Simulation summary

Formula	Symmetry	Functional	Result
Cd2SnAs4	Pnma	r2SCAN+rVV10	rms displacement at 298 K (Cd, a) 0.141 Å; rms displacement at 298 K (Cd, b) 0.145 Å; rms displacement at 298 K (Cd, c) 0.118 Å; rms displacement at 298 K (Sn, a) 0.119 Å; rms displacement at 298 K (Sn, b) 0.100 Å; rms displacement at 298 K (Sn, c) 0.105 Å
BaCaMgAsP	Cmc2_1	r2SCAN+rVV10	rms displacement at 298 K (P, a) 0.082 Å; rms displacement at 298 K (P, b) 0.095 Å; rms displacement at 298 K (P, c) 0.123 Å
Sc2C (discandium carbide)	P-3m1	r2SCAN	rms displacement at 298 K (Sc, c) 0.076 Å; rms displacement at 298 K (Sc, perpendicular to c) 0.076 Å; rms displacement at 298 K (C, c) 0.087 Å; rms displacement at 298 K (C, perpendicular to c) 0.077 Å
Dy3NiAlS7	P63	r2SCAN	rms displacement at 298 K (S, c) 0.086 Å; rms displacement at 298 K (S, perpendicular to c) 0.088 Å
CrUSe3	Pnma	r2SCAN	rms displacement at 298 K (Se, a) 0.095 Å; rms displacement at 298 K (Se, b) 0.093 Å; rms displacement at 298 K (Se, c) 0.098 Å
Ho3ScO6	R-3	r2SCAN	rms displacement at 298 K (Ho, c) 0.064 Å; rms displacement at 298 K (Ho, perpendicular to c) 0.059 Å; rms displacement at 298 K (Sc, c) 0.066 Å; rms displacement at 298 K (Sc, perpendicular to c) 0.063 Å; rms displacement at 298 K (O, c) 0.078 Å; rms displacement at 298 K (O, perpendicular to c) 0.072 Å
VFe4AlSi2	R-3m	r2SCAN	rms displacement at 298 K (V, c) 0.052 Å; rms displacement at 298 K (V, perpendicular to c) 0.051 Å; rms displacement at 298 K (Fe, c) 0.050 Å; rms displacement at 298 K (Fe, perpendicular to c) 0.049 Å; rms displacement at 298 K (Al, c) 0.056 Å; rms displacement at 298 K (Al, perpendicular to c) 0.056 Å
Sr2FeNbO6 (strontium iron niobate)	P2_1/c	r2SCAN+U	rms displacement at 298 K (Nb, a) 0.056 Å; rms displacement at 298 K (Nb, b) 0.056 Å; rms displacement at 298 K (Nb, c) 0.056 Å; rms displacement at 298 K (O, a) 0.089 Å; rms displacement at 298 K (O, b) 0.095 Å; rms displacement at 298 K (O, c) 0.090 Å
La3MnInS7	P63	r2SCAN	rms displacement at 298 K (La, c) 0.106 Å; rms displacement at 298 K (La, perpendicular to c) 0.093 Å; rms displacement at 298 K (Mn, c) 0.106 Å; rms displacement at 298 K (Mn, perpendicular to c) 0.108 Å; rms displacement at 298 K (In, c) 0.085 Å; rms displacement at 298 K (In, perpendicular to c) 0.112 Å
zinc orthosilicate phase III	-	r2SCAN	rms displacement at 298 K (Zn, a) 0.091 Å; rms displacement at 298 K (Zn, b) 0.081 Å; rms displacement at 298 K (Zn, c) 0.086 Å; rms displacement at 298 K (Si, a) 0.072 Å; rms displacement at 298 K (Si, b) 0.074 Å; rms displacement at 298 K (Si, c) 0.071 Å
CrSbSe4	C2/m	r2SCAN+rVV10	rms displacement at 298 K (Se, a) 0.101 Å; rms displacement at 298 K (Se, b) 0.094 Å; rms displacement at 298 K (Se, c) 0.094 Å
Ba2PrRuO6	C2/m	r2SCAN	rms displacement at 298 K (Ba, a) 0.095 Å; rms displacement at 298 K (Ba, b) 0.100 Å; rms displacement at 298 K (Ba, c) 0.094 Å; rms displacement at 298 K (Pr, a) 0.068 Å; rms displacement at 298 K (Pr, b) 0.067 Å; rms displacement at 298 K (Pr, c) 0.066 Å
AlSiP3	Pnma	r2SCAN	rms displacement at 298 K (P, a) 0.071 Å; rms displacement at 298 K (P, b) 0.073 Å; rms displacement at 298 K (P, c) 0.073 Å
Sr2CaMgSe4	P2/m	r2SCAN+rVV10	rms displacement at 298 K (Sr, a) 0.098 Å; rms displacement at 298 K (Sr, b) 0.093 Å; rms displacement at 298 K (Sr, c) 0.094 Å; rms displacement at 298 K (Ca, a) 0.093 Å; rms displacement at 298 K (Ca, b) 0.094 Å; rms displacement at 298 K (Ca, c) 0.098 Å
Bi2SbSe3	P-3m1	r2SCAN+rVV10	rms displacement at 298 K (Bi, c) 0.133 Å; rms displacement at 298 K (Bi, perpendicular to c) 0.103 Å; rms displacement at 298 K (Sb, c) 0.164 Å; rms displacement at 298 K (Sb, perpendicular to c) 0.116 Å; rms displacement at 298 K (Se, c) 0.118 Å; rms displacement at 298 K (Se, perpendicular to c) 0.100 Å
MnIn2F8	C2/m	r2SCAN+U	rms displacement at 298 K (Mn, a) 0.082 Å; rms displacement at 298 K (Mn, b) 0.105 Å; rms displacement at 298 K (Mn, c) 0.087 Å; rms displacement at 298 K (In, a) 0.073 Å; rms displacement at 298 K (In, b) 0.076 Å; rms displacement at 298 K (In, c) 0.100 Å
LiHgPO4	P-42_1m	r2SCAN+rVV10	rms displacement at 298 K (Li, c) 0.116 Å; rms displacement at 298 K (Li, perpendicular to c) 0.115 Å; rms displacement at 298 K (Hg, c) 0.106 Å; rms displacement at 298 K (Hg, perpendicular to c) 0.095 Å; rms displacement at 298 K (P, c) 0.091 Å; rms displacement at 298 K (P, perpendicular to c) 0.082 Å
Li3Zn2SbO6	C2/m	r2SCAN	rms displacement at 298 K (Sb, a) 0.058 Å; rms displacement at 298 K (Sb, b) 0.057 Å; rms displacement at 298 K (Sb, c) 0.070 Å; rms displacement at 298 K (O, a) 0.079 Å; rms displacement at 298 K (O, b) 0.077 Å; rms displacement at 298 K (O, c) 0.083 Å
MgB12C2	C2/c	r2SCAN	rms displacement at 298 K (C, a) 0.052 Å; rms displacement at 298 K (C, b) 0.051 Å; rms displacement at 298 K (C, c) 0.052 Å
Sr3AlP3	Cmce	r2SCAN+rVV10	rms displacement at 298 K (P, a) 0.095 Å; rms displacement at 298 K (P, b) 0.103 Å; rms displacement at 298 K (P, c) 0.095 Å
CuFe2Rh3S8	R3m	r2SCAN	rms displacement at 298 K (S, c) 0.078 Å; rms displacement at 298 K (S, perpendicular to c) 0.077 Å
BaY2MnS5	I4/mcm	r2SCAN	rms displacement at 298 K (S, c) 0.108 Å; rms displacement at 298 K (S, perpendicular to c) 0.107 Å
AlCr2VO6	R3	r2SCAN+U	rms displacement at 298 K (O, c) 0.065 Å; rms displacement at 298 K (O, perpendicular to c) 0.061 Å
Ga4SnSb2Te	I-42m	r2SCAN+rVV10	rms displacement at 298 K (Te, c) 0.100 Å; rms displacement at 298 K (Te, perpendicular to c) 0.103 Å